Computed values

DFT (r2SCAN) run on Zr6ZnO [P-1, #2] finished: formation energy = -0.76 eV/atom
revTPSS run on Ni7Si3 [C2/m, #12] finished: formation energy = -0.56 eV/atom
r2SCAN+rVV10 run on cubic perovskite rubidium calcium hydride finished: formation energy = -0.52 eV/atom
r2SCAN+U run on CaMn2F6 [I4/mmm, #139] finished: formation energy = -3.36 eV/atom